Calculated properties

Cr23C6-type B₆Co₂₃, S as a dilute alloying solute by r²SCAN (remark: it replaces B; with a chemical potential of -0.57 eV for the replaced atom) -> heat of solution from its element -0.06 eV
tetragonal N₅Ta₄ (#87), Pt as a dilute alloying solute by r²SCAN (remark: it replaces N; with a chemical potential of -1.02 eV for the replaced atom) -> heat of solution from its element 2.96 eV
hexagonal Mg₇RuY₃ (#194), Mn as a dilute alloying solute by r²SCAN (remark: it replaces Mg; with a chemical potential of -0.08 eV for the replaced atom) -> heat of solution from its element 0.28 eV
tetragonal Hf₃Si₂ (#127), Ga as a dilute alloying solute by r²SCAN (remark: it replaces Si; with a chemical potential of -1.33 eV for the replaced atom) -> heat of solution from its element -0.55 eV
SrAu2Si2 (I4/mmm), dilute As solute by r²SCAN (remark: it replaces Si; with a chemical potential of 0.0 eV for the replaced atom) -> heat of solution from its element -0.43 eV
α-Ta, Ru as a dilute alloying solute by r²SCAN (remark: it replaces Ta) -> heat of solution from its element -1.32 eV, heat of solution at saturation 0.06 eV, change of volume -5.7 Å³ per solute atom, strongest binding with a neighbouring vacancy 0.23 eV
orthorhombic B₂NiTa (#62), Cu as a dilute alloying solute by r²SCAN (remark: it replaces Ni; with a chemical potential of -0.46 eV for the replaced atom) -> heat of solution from its element 0.50 eV
delta-WN (P-6m2), dilute In solute by r²SCAN (remark: it replaces W; with a chemical potential of 0.0 eV for the replaced atom) -> heat of solution from its element 1.34 eV
cubic NiSi₂ (#225), P as a dilute alloying solute by r²SCAN (remark: it replaces Si; with a chemical potential of -0.1 eV for the replaced atom) -> heat of solution from its element 0.52 eV
monoclinic Pd₇Se₂ (#14), Ga as a dilute alloying solute by r²SCAN (remark: it replaces Se; with a chemical potential of -0.8 eV for the replaced atom) -> heat of solution from its element -1.78 eV
D88 Si₃Ti₅, dilute B_{Si} by r²SCAN (remark: with a chemical potential of -2.13 eV for the replaced atom) -> heat of solution from its element -0.92 eV
hexagonal Mn3Ge (P63/mmc), dilute B solute on Ge's site by r²SCAN (remark: with a chemical potential of -0.48 eV for the replaced atom) -> heat of solution from its element 1.13 eV
orthorhombic NbPRu (#62), Ge as a dilute alloying solute by r²SCAN (remark: it replaces P; with a chemical potential of -2.17 eV for the replaced atom) -> heat of solution from its element -0.80 eV
W7Mo (Im-3m), dilute Mn solute by r²SCAN (remark: it replaces W; with a chemical potential of 0.0 eV for the replaced atom) -> heat of solution from its element 0.51 eV
rutile-type IrO₂, W as a dilute alloying solute by r²SCAN (remark: it replaces Ir; with a chemical potential of -0.65 eV for the replaced atom) -> heat of solution from its element -4.22 eV
L10 IrMn, Sn as a dilute alloying solute by r²SCAN (remark: it replaces Ir; with a chemical potential of -0.66 eV for the replaced atom) -> heat of solution from its element -0.03 eV